Calculated properties

| Formula | Space group | System | Theory | Remark | Result |
|---|---|---|---|---|---|
| polar orthorhombic (Pca21) Hf0.5Zr0.5O2 with Si on 6.25% of the cation sites | - | clamped to the polar phase's (111) plane at -1% biaxial strain, in its own lowest orientation, one quasi-random Hf15Zr15Si2O64 cell | PBEsol | not checked against measurements | min(a<sub>pc</sub>, b<sub>pc</sub>, c<sub>pc</sub>) 4.983 angstrom; intermediate edge length of the pseudocubic cell 5.012 angstrom; longest pseudocubic axis 5.270 angstrom |
| bare Cu(111) | - | isopropoxodimethylaluminium adsorbed on a full inhibitor layer of acetylacetone (enol) (bound by Hacac → C5H7O2* + ½ H2; 2.7 per nm²), less one molecule per cell,, 1.48 nm² cell | r2SCAN+rVV10 | - | minimum O(molecule)–Cu(surface) distance 2.16 angstrom; minimum Al(molecule)–O(inhibitor) distance 1.86 angstrom; height of the precursor Al atom above the topmost heavy atom of the undisturbed layer -0.4 angstrom; Bader net charge of the adsorbate 0.04 e |
| TiCl<sub>4</sub> adsorbed on the hydroxylated (1-102) surface of α-Al<sub>2</sub>O<sub>3</sub> carrying 4.1 terminal and 4.1 bridging OH per nm² | - | adsorbed as the whole molecule, 0.82 per square nanometre | r2SCAN+rVV10 | not checked against measurements; a bond of the surface opens | binding energy to the surface (negative if bound) -2.59 eV |
| aqueous cleavage of the B-O bond of [B(OH)F2-OSiH3]⁻ (a cluster model of borosilicate glass) by HF | - | reactants plus 3 explicit H2O, etchant conc. 1 M, dissociative mechanism | ωB97M-V/C-PCM//B3LYP-D4 | this method missed its lab check; the change with temperature is unreliable; rough, as its top isn't a saddle | per-bond log10 TST rate (rate in s⁻¹) for 1 M etchant at T = 80 °C 0.7 |
| gaseous Ir(Me-amd)2 | - | name: bis(N,N'-dimethylacetamidinato)iridium | r2SCAN-D4//ωB97X-D3(BJ) | not checked against measurements; more diffuse functions might bind the anion more | adiabatic electron affinity 0.06 eV; anion VDE 0.19 eV |
| chlorine-passivated Si<sub>0.5</sub>Ge<sub>0.5</sub>(100)-(2×1) surface with a single Cl on every dimer atom | - | BCl3 adsorbed, 1.22 nm² of surface per supercell | r2SCAN+rVV10 | one random arrangement of the alloy | adsorption-induced change in cell dipole moment, positive with the positive end outward -0.03 e Å; shift in the adsorption energy due to zero-point vibrations 0.01 eV; molar entropy of adsorption (harmonic) at 250 °C and 1 bar -138 J/(mol K) |
| gaseous InMe2(SiMe3) | - | name: dimethyl(trimethylsilyl)indium | binary-encounter-Bethe (BEB) theory on Hartree-Fock orbitals with an ωB97M-V threshold | not checked against measurements | electron-impact total ionization cross section (TICS) at 10 eV 0.560 Å²; electron-impact total ionization cross section (TICS) at 12 eV 1.42 Å²; electron-impact total ionization cross section (TICS) at 15 eV 3.41 Å²; electron-impact total ionization cross section (TICS) at 20 eV 8.69 Å²; electron-impact total ionization cross section (TICS) at 30 eV 15.8 Å²; electron-impact total ionization cross section (TICS) at 50 eV 21.5 Å² |
| amorphous InGaZnO4 of low density (5.53 g/cm³) | - | In atom (neighbours O at 2.09, 2.12, 2.12, 2.21 and 2.51 Å; nearest metal Ga at 3.13 Å; 2.74 Å from the defect) at interstitial H (charge +1; as a hydroxyl; nearest metals Zn at 2.5 Å, In at 2.6 Å, In at 2.6 Å, In at 2.7 Å and Ga at 2.9 Å) | LAK ΔSCF on r2SCAN geometries | not checked against measurements; a learned potential made the glass; without the cell's charged background, about 0.2 eV higher per unit of positive charge | In 3d core-level binding energy shift relative to the In average in the defect-free film 0.71 eV |
| gaseous Ir(CO)(PH3)⁺ | - | singlet, cation of: carbonyl(phosphine)iridium | ωB97M-V//ωB97X-D3(BJ) | - | relative electronic energy of the triplet (singlet = 0) 0.22 eV |
| a-SiN:H with 20 at.% H (Si<sub>44</sub>N<sub>62</sub>H<sub>26</sub> model) | - | reaction Si-N + H2S → Si-SH + H-N of one molecule with one Si-N bond, at one 1.79 Å bond picked for a low transition state, with the attacked Si bonded to 1 H and 3 N, and the leaving N to 1 H and 2 Si at angles of 119° and 126° to the bond | r2SCAN+rVV10 | the glass is a bond-switching model; includes a lasting rearrangement of the glass | zero-point vibrational energy correction for the pre-reactive complex with respect to the separated molecule and glass 0.08 eV; ZPE(TS) − ZPE(free gas) − ZPE(empty glass) 0.01 eV; ΔZPE of reaction (vs. free molecule + bare glass) 0.18 eV |
| methyl-functionalized amorphous SiO<sub>2</sub> (model of SiOCH) with 2.8 Si-CH<sub>3</sub>/nm² and 1.4 OH/nm² | - | RuO4 adsorbed on a full inhibitor layer of (dimethylamino)trimethylsilane (bound by SiMe3(NMe2) + H* → SiC3H9* + C2H7N; 0.7 per nm²), surface cell area 1.45 nm², p = 10 Pa | transition-state theory on rev-vdW-DF2//r2SCAN+rVV10 | not checked against measurements; one patch of a glass that a learned potential made; the slab may have a lower form; with estimated vibrations | log10(θ) at adsorption-desorption equilibrium for the intact molecule, 250 °C, reactions ignored -7.7 |
| SiC (4H polytype, (0001) surface, each top Si singly H-terminated) | - | etch step (*C)3SiH + Br(g) → (*C)3Si• + HBr(g) (Br• taking H), simulation box with 0.98 nm² in-plane area | RPBE//r2SCAN+rVV10 | not checked against measurements; on the hexagonally stacked one of this polytype's two terraces; without the halogen atom's spin-orbit coupling | reactant adsorption energy (negative if bound) -0.30 eV; energy of reaction for infinitely separated reactants and products -0.14 eV |
| amorphous In-Ga-Zn oxide (In:Ga:Zn = 1:3:6) | - | Zn atom (bonded to 4 O; 3.82 Å from the defect) at an O vacancy holding one H (charge -1; as H on metal; the missing O was bonded to 1 Ga and 3 Zn; nearest metals Zn at 1.4 Å, Zn at 1.4 Å, Zn at 1.6 Å, Zn at 3.4 Å and Zn at 3.4 Å) | HSE06 on r2SCAN geometries | such values missed their lab check; a learned potential made the glass; metals trap two of the electrons, and in HSE06 such forms are almost never as stable as charge +1 | ⁶⁷Zn quadrupolar coupling constant C_Q -16.5 MHz |
| F-decorated O vacancy near the interface of amorphous SiO<sub>2</sub> on amorphous InGaZnO<sub>4</sub> | - | 1.6 Å deep in a-SiO<sub>2</sub>, measured from interface 1 | HSE06 | one site in one model; includes a wider rearrangement of the stack; not checked against measurements | energy required to remove the F atom to a free atom, with the Fermi level at the VBM of amorphous InGaZnO<sub>4</sub> 3.00 eV; binding energy with respect to atomic F (positive = exothermic binding) at E<sub>F</sub> = E<sub>V</sub> + E<sub>g</sub>/2 of amorphous InGaZnO<sub>4</sub> 4.31 eV; energy gain on capture of a free F atom (positive if bound), Fermi level at the a-InGaZnO<sub>4</sub> conduction band minimum 5.63 eV |
| surface step SiCl<sub>4</sub>(ads) → SiCl<sub>3</sub>(ads) + Cl(ads) on CsCl-structured RuSi(110) with mixed Ru/Si termination | - | - | rev-vdW-DF2 | this method missed its lab check; DFT didn't follow the whole path | forward barrier E<sub>a</sub>,fwd, referenced to the adsorbed reactant 0.64 eV; apparent activation energy relative to the gas-phase reactant 0.22 eV |
| macedonite (lead titanium oxide) | - | point defect Zn<sub>i</sub>, Δμ<sub>i</sub> = 0 for all elements, relative to the elemental phases | HSE06 | a lower state may be missing; not checked against measurements | defect formation enthalpy with the Fermi energy at midgap 1.10 eV; thermodynamically stable charge state at E<sub>F</sub> = E<sub>VBM</sub> + E<sub>g</sub>/2 2 e; formation energy (charge +2, Fermi level at VBM) -2.05 eV; formation energy (charge +1, Fermi level at VBM) 0.64 eV |
| gas-phase dissociative electron attachment e⁻ + AlMe2(OiPr) → AlMe2⁻ + OiPr | - | - | B2GP-PLYP-D3(BJ)//ωB97X-D3(BJ) | not checked against measurements | minimum energy thermochemically required for the reaction at 0 K 4.31 eV |
| Zr<sub>4</sub>Al<sub>3</sub> | P6/mmm, hexagonal | antisite–interstitial pair (Zr_Al + Al_i), lowest-energy configuration found | r2SCAN | - | point-defect relaxation volume from a 112-site supercell calculation 31.3 Å³ |
| the reaction SiBrCl3* → SiBrCl2* + Cl* on Si-terminated tetragonal WSi2(112) | - | - | harmonic transition-state theory on RPBE//rev-vdW-DF2 | a lower path, on which other bonds change too, may exist | log10(k<sub>rev</sub>/s⁻¹) at 300 °C, per site at unit coverages -6.7; log10 of the reaction probability per gas-surface collision at 300 °C -12.9 |
| zinc–antimony neutral-atom pair in isolation | - | lowest electronic state obtained, classical binary collision, repulsive part of the potential only, zinc on antimony at rest, incident energy in the lab frame | scalar-relativistic r2SCAN | not checked against measurements | elastic stopping cross section at 154 eV 309 eV Å²; elastic stopping cross section at 461 eV 599 eV Å²; elastic stopping cross section at 1537 eV 1100 eV Å²; elastic stopping cross section at 4611 eV 1740 eV Å² |
| amorphous In2O3 | - | hydroxyl's O at interstitial H (charge +1) | r2SCAN | such values missed their lab check; a learned potential made the glass; some sites aren't minima in HSE06; some sites include a lasting rearrangement of the glass | mean magnitude of the ¹⁷O quadrupolar coupling constant C_Q over 16 sites 5.31 MHz; minimum magnitude of the ¹⁷O quadrupolar coupling constant C_Q over 16 sites 2.82 MHz; maximum magnitude of the ¹⁷O quadrupolar coupling constant C_Q over 16 sites 6.54 MHz; site-to-site variation in the absolute ¹⁷O quadrupole coupling constant C_Q (1σ, 16 sites) 0.96 MHz; size of the quadrupole coupling C_Q of ¹⁷O (mean over the 4 sites where it's bonded to 2 In) 5.38 MHz; size of the quadrupole coupling C_Q of ¹⁷O (mean over the 11 sites where it's bonded to 3 In) 5.33 MHz |
| In-Ga-Zn oxide (amorphous, 1:3:2 metal atomic ratio) | - | Ga atom (neighbours O at 1.83, 1.83 and 1.84 Å; H at 1.68 Å; nearest metal Ga at 2.93 Å; 1.68 Å from the defect) at an O vacancy holding one H (charge -1; as H on metal; the missing O was bonded to 1 In and 2 Ga; nearest metals Ga at 1.8 Å, Ga at 2.0 Å, Ga at 2.8 Å, In at 3.0 Å and Zn at 3.3 Å) | r2SCAN | such values missed their lab check; a learned potential made the glass; metals trap two of the electrons, and in HSE06 such forms are almost never as stable as charge +1; includes a lasting rearrangement of the glass | ⁷¹Ga QCC (C_Q) 14.6 MHz; quadrupolar asymmetry parameter η<sub>Q</sub> 0.66 |
| HfO<sub>2</sub> in the polar orthorhombic Pca2_1 phase | - | (111) film, ε<sub>biax</sub> = -2%, homogeneous ferroelectric switching, layer-swapping path (polar to spacer, spacer to polar) | PBEsol | the same calculation in r2SCAN+rVV10 missed its lab check; real films switch at far lower fields | E<sub>c</sub> (intrinsic, max. path slope, forward) 15.0 MV/cm; intrinsic coercive field from the maximum slope of the switching path, backward 15.1 MV/cm |
| amorphous In-Ga-Zn oxide (In:Ga:Zn = 3:1:2) | - | O atom (bonded to 1 In and 2 Zn; to 1 In and 3 Zn without the defect; 1.72 Å from the defect) at interstitial H (charge -1; as a hydroxyl; nearest metals Zn at 2.4 Å, Zn at 2.4 Å, Zn at 2.5 Å, In at 2.8 Å and In at 2.9 Å) | HSE06 on r2SCAN geometries | such values missed their lab check; a learned potential made the glass; metals trap two of the electrons, and in HSE06 such forms are almost never as stable as charge +1 | oxygen-17 quadrupolar coupling C_Q 3.67 MHz |